| Formula | Case | Theory | Remark | Result |
|---|---|---|---|---|
| amorphous SiO2 with 4.1 OH per nm² | C atom (in C2H5Ga; bonded to 2 H, C and Ga) of the adsorbed product of the step O-H* + O-GaEt2* → (O)2GaEt* + C2H6 (earlier: GaEt3 binds at O-H and loses Et as C2H6), coverage 0.69 per nm² | r²SCAN+rVV10 | one small patch, and a learned potential made the glass; the surface is metastable, as it has a lower form; the product may have lower forms | C–H bond length 1.09 angstrom; interatomic distance between bonded C atoms 1.53 angstrom; C–Ga bond length 1.93 angstrom; height along the surface normal, measured from the adsorbate-free slab's topmost heavy atom 0.5 angstrom |
| gaseous trimethoxy(propyl)silane (Si(nPr)(OMe)3) | C atom (bonded to 3 H and O; one of 3 alike), isolated molecule | r²SCAN+rVV10 | - | C–H bond length 1.09 angstrom; C–O bond length 1.42 angstrom |
| gaseous isopropanol (iPrOH) | C atom (bonded to H, O and 2 C), free molecule | r²SCAN+rVV10 | - | C–H bond length 1.10 angstrom; C–O bond length 1.43 angstrom; minimum bond distance r_min(C–C) 1.51 angstrom; maximum bond distance r_max(C–C) 1.52 angstrom |
| surface-hydroxylated m-ZrO2(-111) (4.5 OH_br/nm²) | C atom (in C3H7Cl2Si; bonded to 3 H and C) of reacted Si(nPr)Cl3 (split into C3H7Cl2Si (on O and Zr) and Cl (on Zr)), surface coverage 0.75 nm⁻² | r²SCAN+rVV10 | other products may be lower | C–H bond length 1.09 angstrom; interatomic distance between bonded C atoms 1.52 angstrom; height along the surface normal, measured from the adsorbate-free slab's topmost heavy atom 4.6 angstrom |
| bare amorphous InGaZnO4 | C atom (bonded to 3 H and C) of intact adsorbed EtSH, coverage 0.86 per nm² | r²SCAN+rVV10 | one small patch, and a learned potential made the glass; at best metastable, as a reacted form is lower | C–H bond length 1.09 angstrom; interatomic distance between bonded C atoms 1.51 angstrom; height along the surface normal, measured from the adsorbate-free slab's topmost heavy atom 1.6 angstrom |
| O-terminated TiN(111) (1 ML of O on the sites of the next N layer, with H on one third of the O atoms) | C atom (in C4H8O; bonded to 2 H and 2 C; one of 2 alike) of reacted butanal (turned into C4H9O2 (with OH from the slab, on Ti)), surface coverage 1.08 nm⁻² | r²SCAN+rVV10 | an idealized termination; other products may be lower | C–H bond length 1.09 angstrom; minimum bond distance r_min(C–C) 1.52 angstrom; maximum bond distance r_max(C–C) 1.53 angstrom; height along the surface normal, measured from the adsorbate-free slab's topmost heavy atom 2.7 angstrom |
| clean (111) surface of rhodium | C atom (bonded to H and 2 C, and to Rh of the surface; C-C 1.44 to 1.46 Å, C-surface Rh 2.20 Å) of intact adsorbed Ru(EtCp)2, surface coverage 1.01 nm⁻² | r²SCAN+rVV10 | partly dissociated, with a bond stretched by over 18% | C–H bond length 1.08 angstrom; height along the surface normal, measured from the adsorbate-free slab's topmost heavy atom 2.4 angstrom |
| 2×1-reconstructed Si(100) slab with both atoms of every dimer singly H-terminated | C atom (in C3H7O; bonded to 3 H and C; one of 2 alike) of reacted acetone (turned into C3H7O (with H from the slab, on Si)), surface coverage 0.85 nm⁻² | r²SCAN+rVV10 | other products may be lower | C–H bond length 1.09 angstrom; interatomic distance between bonded C atoms 1.51 angstrom; height along the surface normal, measured from the adsorbate-free slab's topmost heavy atom 3.2 angstrom |
| adsorbate-free cubic-phase TaN(100) with structural distortion | C atom (in C5H7O; bonded to H and 2 C) of reacted acetylacetone (enol) (split into C5H7O (on Ta) and OH (on Ta)), surface coverage 0.65 nm⁻² | r²SCAN+rVV10 | the thin slab distorts; the surface is metastable, as it has a lower form; other products may be lower | C–H bond length 1.09 angstrom; interatomic distance between bonded C atoms 1.40 angstrom; height along the surface normal, measured from the adsorbate-free slab's topmost heavy atom 2.6 angstrom |
| clean (0001) surface of ruthenium | C atom (in C6H14N; bonded to H, N and 2 C; one of 2 alike) of the adsorbed product of the step SiH3(NiPr2) → SiH3* + NiPr2*, surface coverage 0.99 nm⁻² | r²SCAN+rVV10 | the product may have lower forms | C–H bond length 1.12 angstrom; C–N bond length 1.47 angstrom; interatomic distance between bonded C atoms 1.53 angstrom; height along the surface normal, measured from the adsorbate-free slab's topmost heavy atom 2.8 angstrom |
| bare alpha-Al2O3 (0001) | C atom (bonded to H and 2 O) of intact adsorbed HCOOH, surface coverage 0.73 nm⁻² | r²SCAN+rVV10 | at best metastable, as a reacted form is lower | C–H bond length 1.09 angstrom; shortest C–O bond length 1.23 angstrom; d_max(C–O) 1.31 angstrom; height along the surface normal, measured from the adsorbate-free slab's topmost heavy atom 2.5 angstrom |
| clean (110) surface of NiAl | C atom (bonded to 2 H, O and C) of intact adsorbed EtOH, surface coverage 1.08 nm⁻² | r²SCAN+rVV10 | - | C–H bond length 1.09 angstrom; C–O bond length 1.46 angstrom; interatomic distance between bonded C atoms 1.51 angstrom; height along the surface normal, measured from the adsorbate-free slab's topmost heavy atom 3.2 angstrom |
| bare GaAs(110) | C atom (in C2H5Zn; bonded to 2 H, C and Zn) of reacted ZnEt2 (split into C2H5Zn (on As) and C2H5 (on Ga)), coverage 0.74 per nm² | r²SCAN+rVV10 | other products may be lower | C–H bond length 1.10 angstrom; interatomic distance between bonded C atoms 1.53 angstrom; C–Zn bond length 1.95 angstrom; height along the surface normal, measured from the adsorbate-free slab's topmost heavy atom 2.3 angstrom |
| clean (110) surface of molybdenum | C atom (bonded to H, 2 C and Mo; one of 6 alike) of intact adsorbed Mo(C6H6)2, surface coverage 0.89 nm⁻² | r²SCAN+rVV10 | partly dissociated, with a bond stretched by over 18%; at best metastable, as a reacted form is lower | C–H bond length 1.08 angstrom; minimum bond distance r_min(C–C) 1.41 angstrom; maximum bond distance r_max(C–C) 1.43 angstrom; C–Mo bond length 2.28 angstrom; height along the surface normal, measured from the adsorbate-free slab's topmost heavy atom 3.8 angstrom |
| monoclinic HfO2(-111) hydroxylated to 2.3 bridged and 2.3 terminal OH groups/nm² | C atom (in C5H5Ru; bonded to H, 2 C and Ru; one of 5 alike) of the adsorbed product of the step O-H* + RuCp2 → O-Ru(C5H5)* + CpH, surface coverage 0.76 nm⁻² | r²SCAN+rVV10 | the product may have lower forms | C–H bond length 1.08 angstrom; minimum bond distance r_min(C–C) 1.43 angstrom; maximum bond distance r_max(C–C) 1.44 angstrom; C–Ru bond length 2.14 angstrom; height along the surface normal, measured from the adsorbate-free slab's topmost heavy atom 2.1 angstrom |
| gaseous tris(dimethylamido)(isopropyl)tin (Sn(iPr)(NMe2)3) | C atom (bonded to H, 2 C and Sn), free molecule | r²SCAN+rVV10 | - | C–H bond length 1.09 angstrom; interatomic distance between bonded C atoms 1.53 angstrom; C–Sn bond length 2.17 angstrom |